DFT results

At the r2SCAN level, PdAuSb (space group I4mm, #107) shows an ε2^inter(0.5 eV) of 42, an ε2^inter(0.75 eV) of 30, an ε2^inter(1 eV) of 27, an ε2^inter(1.25 eV) of 22, an ε2^inter(1.5 eV) of 21 and an ε2^inter(2 eV) of 19. At the r2SCAN level, PmBi2PuO8 (space group C2/m) (remark: 4f levels left out) shows an energy above the hull (EAH) of 96 meV/atom, a crystal density of 7.72 g cm⁻³ and a net moment of the non-4f electrons of 0.00 μB per formula unit. At the r2SCAN+U level, YAcFe2O6 (space group Cm, #8) shows a formation energy of -2.81 eV/atom. According to r2SCAN, LaNiIn3 (space group Pnma) has a La 5d electron count per atom (filled states) of 2.2, an occupied La 5d band centre relative to EF of -1.91 eV, a La 4f electron count per atom (filled states) of 0.1, an occupied La 4f band centre relative to EF of -1.24 eV, a Ni 3d electron count per atom (filled states) of 8.9 and an occupied Ni 3d band centre relative to EF of -1.65 eV. According to r2SCAN, La4Mg (space group R-3m) has a nearest-neighbour La–Mg distance of 3.34 Å. At the r2SCAN level, Nb3In (space group Cmcm) shows an unscreened plasma energy of the conduction electrons of 3.03 eV, a minimum Drude plasma frequency over polarization directions of 2.77 eV, a position of the lowest plasmon resonance of 19.36 eV, a −ε′/ε″ (633 nm) of 0.01, a percentage of solar radiation absorbed by an opaque slab of 40 % and a daylight transmittance of a 10 nm film of 19 %. According to r2SCAN, Sc5Au2Si2 (space group Cmce, #64) has a spectral width of the hyperbolic regime of 0.00 eV and an average interband ε₂ between 800 and 2500 nm of 36. At the r2SCAN+rVV10 level, Y5Mn2Te2 (space group Cmcm) shows a V/N of 26.3 Å^3/atom. According to r2SCAN+rVV10, LaInBi2 (space group P4/mmm) has a worst-axis ρ0λ of 24.0 ×10⁻¹⁶ Ω m². At the r2SCAN level, Li3Pu2TiS6 (space group C2/m) shows a principal EFG component Vzz at the Ti site of 4.76 ×10²¹ V/m², an electric field gradient asymmetry η at the titanium nucleus of 0.31, a magnitude of CQ(Ti) of 28.4 MHz and a highest Ti NQR frequency of 6.03 MHz. At the r2SCAN+rVV10 level, CsBiSnCl6 (space group P312, #149) shows an energy separation ΔE to the next valence band of 0.90 eV. According to r2SCAN, K3CdF7 (space group Cm, #8) has a me* of 19.00 m_0.